Simulation summary

Q: What does r²SCAN+rVV10 with HSE06 band edges give for Pm-3m FeCo(110) on F-43m SiGe(110) (remark: this method failed a lab check: a barrier's change between two metals on one substrate)?
A: The electron barrier is 0.553 eV and the hole barrier is 0.455 eV.

Task: estimate the r²SCAN+rVV10 result for Im-3m Na(100) on I41/amd WB(001).
Answer: work of separation 1.16 J/m², shortest distance across 2.53 Å and contact potential -1.97 eV

Q: What does r²SCAN+rVV10 give for Pt(111) (Fm-3m) on CdS(111)A (F-43m)?
A: The shortest distance across is 2.23 Å and the interface dipole is 0.161 eV.

Task: estimate the r²SCAN+rVV10 result for Rh(001)/MgF2(110) (rutile type).
Answer: spacing 2.11 Å